First-principles data

With B2GP-PLYP-D3(BJ)//ωB97X-D3(BJ), we obtain for the gas-phase ion-pair formation e⁻ + Rh(acac)(chd) → Rh(acac)⁻ + chd⁺ + e⁻ (acac: acetylacetonato, chd: 1,3-cyclohexadiene) (remark: not checked against measurements; the double hybrid and the other functionals disagree; a ground state's spin is unsure) a thermodynamic threshold energy at 0 K of 11.17 eV.

Calculations on the reaction TiCpCl3(g) + 7/2 SiH4(g) → TiSi2(s) + 3/2 SiCl2(g) + 5/2 C2H4(g) + 9/2 H2(g) with ωB97M-V with measured sublimation enthalpies and rev-vdW-DF2's formation energy of the solid (remark: this method missed its lab check) yield a ΔH(298 K) of reaction of 1.66 eV.

Calculations on an intermediate of the gas-phase reaction Al(CH3)3 + Si(OH)3(Si(OH)3) → Al(Si(OH)3)(CH3)2 + Si(OH)3(CH3) (singlet, whose only reacting bonds are the old Si-Si and the new Si-C; second reactant: a molecular model of an oxygen vacancy, which is an Si-Si bond; surface modeled: silica) with PBE0-D3(BJ)//ωB97X-D3(BJ) (remark: not checked against measurements) yield an enthalpy relative to the separated reactants at 298 K of -87.1 kJ/mol.

With r2SCAN-D4//ωB97X-D3(BJ), we obtain for the gas-phase ion-pair formation e⁻ + Ru(allyl)Br(CO)3 → Ru(allyl)Br(CO)2⁻ + CO⁺ + e⁻ (remark: not checked against measurements) a thermodynamic threshold energy at 0 K of 13.33 eV.

Calculations on *CH3N(CH)CH2 → *CH3N(C)CH2 + *H over Ir(111) with optB88-vdW//rev-vdW-DF2 (remark: the same calculation in rev-vdW-DF2 missed its lab check) yield an activation energy from the adsorbed reactant of 0.82 eV.

Calculations on F on O's site in amorphous In-Zn oxide (In:Zn = 1:2) (at an O site originally bonded to Zn at 1.95 Å, Zn at 1.98 Å, In at 2.17 Å, In at 2.28 Å) with DD-PBE0 (remark: a learned potential made the glass; not checked against measurements; one site in one model) yield an O-vacancy filling reaction energy vs. ½F2 (q_empty = 0, q_filled = +1, E_F at CBM, favorable below zero) of -4.53 eV and an O-vacancy filling reaction energy vs. ½F2 (q_empty = +2, q_filled = +1, E_F at CBM, favorable below zero) of -3.18 eV.

With rev-vdW-DF2//r2SCAN+rVV10, we obtain for the reaction SiHCl3(g) + H* → SiHCl2* + HCl(g) (exchange with a surface group; the two bonds swap partners) at a surface Si atom on Si(001)-(2×1)-H surface (2.36 nm² surface cell) (remark: not checked against measurements) a forward reaction barrier from the adsorbed state of 1.80 eV, a transition state energy with respect to the isolated reactants of 1.50 eV, a ΔE‡_rev (adsorbed products) of 1.13 eV and an overall reaction barrier, maximum energy rise from any state to a subsequent state, including product desorption of 1.80 eV.

With r2SCAN on HSE06 geometries, we obtain for the (F(i)–C(O)) defect complex in quartz (silicon dioxide) (P3221, trigonal) (charge 0, spin 1/2, about C1 symmetry, nucleus: O with 2 Si at 1.61 to 1.62 Å, 2.79 Å from the atom with the most spin) a ¹⁷O quadrupole coupling constant of -5.05 MHz and a Voronoi spin population of the atom of 0.019 electrons.

Calculations on the Pt(Si) defect in beta-trisilicon tetranitride (total spin moment of 0 μB in the -2 charge state and 1 μB in the -3 charge state) with r2SCAN (remark: the spin is unsure; this method missed its lab check) yield a (-2/-3) triple acceptor level above the valence band of 3.00 eV and a (-2/-3) triple acceptor level below the conduction band of 1.99 eV.

Calculations on CH3C(ads) → CH3(ads) + C(ads) on Mo(110) with harmonic transition-state theory on r2SCAN+rVV10//rev-vdW-DF2 (remark: the same calculation in rev-vdW-DF2 missed its lab check on barriers) yield a base-10 logarithm of the forward reaction rate constant in s⁻¹ at 200 °C of -2.9, a base-10 logarithm of the forward reaction rate constant in s⁻¹ at 300 °C of -0.2, a base-10 logarithm of the forward reaction rate constant in s⁻¹ at 400 °C of 1.7 and a base-10 logarithm of the per-site reverse rate constant in s⁻¹ at 300 °C and unit coverages of -1.5.

With r2SCAN, we obtain for a Ga atom (bonded to 4 O; 3.10 Å from the defect) at an O vacancy holding one H (charge -1; as H on metal; the missing O was bonded to 1 In and 2 Zn; nearest metals Zn at 1.6 Å, Zn at 1.9 Å, In at 2.0 Å, Zn at 3.0 Å and Zn at 3.1 Å) in non-crystalline In–Ga–Zn oxide with [In]:[Ga]:[Zn] = 1:1:2 (remark: not checked against measurements; a learned potential made the glass; it may ionize in a larger cell; metals trap two of the electrons, and in HSE06 such forms are almost never as stable as charge +1; without the cell's charged background, about 0.2 eV higher per unit of positive charge; with the core hole its sign may differ) an initial-state Ga 1s binding energy relative to the average for gallium in the defect-free film of -0.12 eV and an initial-state chemical shift of the Ga 1s XPS binding energy from the same atom's defect-free value of 0.01 eV.

Calculations on an isolated neutral C–Ru atom pair (CM-frame energies, classical scattering off the repulsive wall of the lowest electronic state found) with scalar-relativistic CCSD(T) (remark: not checked against measurements) yield a momentum-transfer cross section at 100 eV of 2.30 Å², a momentum-transfer cross section at 300 eV of 1.43 Å², a momentum-transfer cross section at 1000 eV of 0.686 Å² and a momentum-transfer cross section at 3000 eV of 0.302 Å².

Calculations on an isolated neutral O–As atom pair (lowest state identified, atoms colliding head-on, vs. initial relative kinetic energy) with scalar-relativistic ωB97M-V (remark: not checked against measurements) yield a minimum approach distance at an energy of 1000 eV of 0.4039 Å and a minimum approach distance at an energy of 3000 eV of 0.2594 Å.

With transition-state theory on r2SCAN+rVV10, we obtain for the reaction Hf(NMe2)4 → C8H23HfN4* + H* (by C-H scission; Hf(NMe2)4 = tetrakis(dimethylamido)hafnium) at a full inhibitor layer of (dimethylamino)trimethylsilane (bound by SiMe3(NMe2) → SiC5H14N* + ½ H2; 1.8 per nm²), less one molecule per cell, on clean Pt(111) surface (at a gas pressure of 10 Pa, in a 1.67 nm² simulation cell) (remark: not checked against measurements; with estimated vibrations) an Arrhenius activation energy E_a with the adsorbed state as initial state, T = 250 °C of 0.78 eV, a log10 of the pre-exponential factor for the reaction from the adsorbed state in s⁻¹ at 250 °C of 13.1, a log10 of the forward rate constant from the adsorbed state (s⁻¹) at 250 °C of 5.6, a log10(k_rev/s⁻¹) at 250 °C of 3.5 and a lg of the reactive collision probability at the surface at 250 °C of 0.0.

With PBE0-D3(BJ)//ωB97X-D3(BJ), we obtain for gaseous MoCl5⁻ (triplet, anion of: molybdenum pentachloride) (remark: the singlet is spin-contaminated, so the true gap is probably about twice this) a S–T gap E_singlet − E_triplet (without ZPVE) of 0.36 eV.

Calculations on the gas-phase reaction CH3I → CH2I + H with r2SCAN-D4//PBE0-D3(BJ) yield a DH_298 (bond dissociation enthalpy) of 400.9 kJ/mol.

With ωB97M-V//ωB97X-D3(BJ), we obtain for the gas-phase dissociative ionization e⁻ + MoCp(CO) → Mo(CO)⁺ + Cp + 2 e⁻ (remark: not checked against measurements; a ground state's spin is unsure) a thermodynamic threshold energy at 0 K of 10.26 eV.

Calculations on a free-standing (100) film of 6 cation layers cut from antipolar orthorhombic (Pbca) ZrO2 (indexed on a 10.1 × 5.3 × 5.1 Å cell, with 2 H2O taken up on each face per 27 Å² cell) with one-shot HSE06 on r2SCAN+rVV10 orbitals and geometries (remark: this method missed its lab check; sensitive to the arrangement of H; the k-mesh can miss a band edge) yield a bulk-referenced ionization potential (average of the two surfaces) of 8.08 eV.

Calculations on an isolated neutral Zn–Mo atom pair (lowest-energy spin-unrestricted solution found) with scalar-relativistic ωB97M-V (remark: unlike r2SCAN's) yield a N_α − N_β at R = 1.5 Å of 2 and a N_α − N_β at R = 1.8 Å of 4.

Calculations on the reaction O2* → 2 O* on Ru(0001) precovered with 1.9 acac per nm² (1.59 nm² cell, acac: acetylacetonate) with optB88-vdW//rev-vdW-DF2 (remark: the same calculation in rev-vdW-DF2 missed its lab check on clean surfaces' barriers; an adsorbed state may be short-lived; no saddle, as the path falls straight to the products) yield an energy barrier of the proposed pathway from the adsorbed reactant of 0.14 eV.

Calculations on the (Va(W)–Co(W)) defect complex in W (wolfram) (in the lowest-energy configuration along its migration path) with RPBE (remark: the same calculation in PBEsol missed its lab check) yield a relaxation volume of -9.0 Å^3.

With r2SCAN on r2SCAN+rVV10 geometries, we obtain for one Cl2 molecule in Si4O5N2 glass (single-cell bottleneck in a ring containing 6 silicon, 1 nitrogen and 5 oxygen atoms, center-to-nearest-atom distance 1.95 Å in the pristine glass, closest approach 2.65 Å between Cl and O) (remark: not checked against measurements; a learned potential made the glass; for the intact gas, which may also react with the glass) an E_a for permeation (highest transition state on the easiest route through the glass vs. the free gas) of 3.06 eV and an activation energy for diffusion, from the most stable site to the top of the easiest path through the glass of 3.11 eV.

Calculations on Cl atom transfer from adsorbed SiCl3CH3 to the Si-terminated (112) surface of tetragonal MoSi2, leaving SiCl2CH3* with rev-vdW-DF2 (remark: this method missed its lab check) yield an activation energy from the adsorbed reactant of 0.75 eV and an apparent activation barrier, referenced to the gas-phase reactant of 0.31 eV.

With a collision-limit estimate on PBE0-D3(BJ) with Lindemann falloff, we obtain for the gas-phase reaction SiF3N(CH3)2 → SiF3N(CH2)(CH3) + H (remark: not checked against measurements) a decadic logarithm of the maximum rate coefficient in s⁻¹ at 300 °C in 100 Pa of N2 of -16.9.